Simulation summary

Calculations on ordered Hg0.5Zn0.5Se (P3m1, trigonal) ((0001) biaxial strain, ε = +1%) with r2SCAN yield a theoretical band gap of 0.00 eV.
Calculations on SiC (Cm, monoclinic) with r2SCAN yield a shortest distance from Si to another atom of 1.837 Å.
With PBEsol, we obtain for Zr6NiZn (Pm-3, cubic) (+1.6% [111] uniaxial strain, lateral dimensions fixed) a density of states within about 0.2 eV of the Fermi level of 1.296 states/eV per atom, an energy relative to the unstrained cell of 1.826 meV/atom and a uniaxial stress, positive in tension of 1.999 GPa.
With AM05, we obtain for Li7TaO6 (R3, rhombohedral) a volume of 9.3 Å³/atom.